ordered MnAs0.5P0.5 [No. 51] by r2SCAN meta-GGA -> μ_0M_s 1.27 T, DOS spin polarization at E_F 12 %